compound, space group, case, method, result
B₄C, "Cm, monoclinic", "C-site As, at the 2a Wyckoff position with 6 B nearest neighbours, average distance 1.74 Å", DFT-HSE06, "distance from the As atom to its nearest neighbour, B (charge +1) 1.87 Å; displacement of the As atom from the lattice site (charge +1) 0.18 Å; distance from the As atom to its nearest neighbour, B (charge -1) 1.91 Å; displacement of the As atom from the lattice site (charge -1) 0.29 Å"
BN, "F4̄3m, cubic", N-site As, DFT-HSE06, "distance from the As atom to its nearest neighbour, B (charge +2) 1.82 Å; displacement of the As atom from the lattice site (charge +2) 0.09 Å; distance from the As atom to its nearest neighbour, B (charge +1) 1.82 Å; displacement of the As atom from the lattice site (charge +1) 0.05 Å"